Calculated properties

YSc4 in I4/mmm; DFT (r2SCAN); wavelength of the dip in R(λ) 410 nm; reflectivity at the dip 42 %
CaSnP in P4/nmm; r2SCAN+rVV10; wavelength of the dip in R(λ) 690 nm; reflectivity at the dip 29 %
tetragonal PtZnIn$_{4}$ in P4/mmm; DFT (r2SCAN); wavelength of the dip in R(λ) 740 nm; reflectivity at the dip 67 %
PrRh2B2C in I4/mmm; DFT (r2SCAN); wavelength of the dip in R(λ) 620 nm; reflectivity at the dip 48 %
Y2PdTe in R-3m; r2SCAN+rVV10; wavelength of the dip in R(λ) 590 nm; reflectivity at the dip 22 %
tetragonal Sc$_{2}$MgCu$_{2}$Au$_{2}$Al in P-4m2; DFT (r2SCAN); wavelength of the dip in R(λ) 440 nm; reflectivity at the dip 35 %
rhombohedral Sc$_{3}$AgC in R-3c; DFT (r2SCAN); wavelength of the dip in R(λ) 740 nm; reflectivity at the dip 36 %
rhombohedral LaRhBr in R-3m; r2SCAN+rVV10; wavelength of the dip in R(λ) 490 nm; reflectivity at the dip 44 %
Nb2IrTe6 in C2/m; r2SCAN+rVV10; wavelength of the dip in R(λ) 570 nm; reflectivity at the dip 34 %
rhombohedral Mg$_{4}$Zn$_{2}$In in R-3m; DFT (r2SCAN); wavelength of the dip in R(λ) 460 nm; reflectivity at the dip 78 %
cubic Ca$_{4}$Rh$_{7}$P$_{6}$ in Im-3m; DFT (r2SCAN); wavelength of the dip in R(λ) 480 nm; reflectivity at the dip 47 %
CaY2Cu6 in P6/mmm; DFT (r2SCAN); wavelength of the dip in R(λ) 460 nm; reflectivity at the dip 47 %
tetragonal YRhBN in P4/nmm; DFT (r2SCAN); wavelength of the dip in R(λ) 450 nm; reflectivity at the dip 32 %
Li4Ba2GeSi in Pmm2; DFT (r2SCAN); wavelength of the dip in R(λ) 630 nm; reflectivity at the dip 42 %
La6C2NS3 in C2/m; DFT (r2SCAN); wavelength of the dip in R(λ) 570 nm; reflectivity at the dip 21 %
tetragonal Sr$_{2}$PdAu$_{7}$ in P-4m2; DFT (r2SCAN); wavelength of the dip in R(λ) 410 nm; reflectivity at the dip 40 %
Mg2AgGa2 in C2/m; DFT (r2SCAN); wavelength of the dip in R(λ) 740 nm; reflectivity at the dip 62 %
AuZr4N3 in P63/mmc; DFT (r2SCAN); wavelength of the dip in R(λ) 550 nm; reflectivity at the dip 59 %
Ti2VAl in Fm-3m; DFT (r2SCAN); wavelength of the dip in R(λ) 610 nm; reflectivity at the dip 48 %
monoclinic Ti$_{6}$Ni$_{2}$N in C2/m; DFT (r2SCAN); wavelength of the dip in R(λ) 450 nm; reflectivity at the dip 46 %
tetragonal ZrNiSiP in P4/nmm; DFT (r2SCAN); wavelength of the dip in R(λ) 520 nm; reflectivity at the dip 44 %
Sc4Ni7Ge6 in Im-3m; DFT (r2SCAN); wavelength of the dip in R(λ) 410 nm; reflectivity at the dip 41 %
UBi in Pm-3m; r2SCAN+rVV10; wavelength of the dip in R(λ) 690 nm; reflectivity at the dip 47 %
tetragonal La$_{2}$YBi$_{3}$ in I4/mmm; r2SCAN+rVV10; wavelength of the dip in R(λ) 690 nm; reflectivity at the dip 39 %
orthorhombic Hf$_{6}$MnFe$_{5}$ in Immm; DFT (r2SCAN); wavelength of the dip in R(λ) 510 nm; reflectivity at the dip 49 %
rhombohedral V$_{4}$Cr$_{3}$ in R-3m; DFT (r2SCAN); wavelength of the dip in R(λ) 440 nm; reflectivity at the dip 56 %
tetragonal BaAuAl in P4/nmm; DFT (r2SCAN); wavelength of the dip in R(λ) 660 nm; reflectivity at the dip 55 %
MgSn3 in P63/mmc; DFT (r2SCAN); wavelength of the dip in R(λ) 700 nm; reflectivity at the dip 82 %
hexagonal Mg$_{6}$IrGa$_{2}$ in P-62m; DFT (r2SCAN); wavelength of the dip in R(λ) 440 nm; reflectivity at the dip 62 %
rhombohedral Y$_{2}$BiS in R-3m; r2SCAN+rVV10; wavelength of the dip in R(λ) 610 nm; reflectivity at the dip 31 %
hexagonal Ba$_{4}$RhAuZn$_{2}$ in P-6m2; r2SCAN+rVV10; wavelength of the dip in R(λ) 430 nm; reflectivity at the dip 46 %
Mg4As3 in I-43d; DFT (r2SCAN); wavelength of the dip in R(λ) 750 nm; reflectivity at the dip 14 %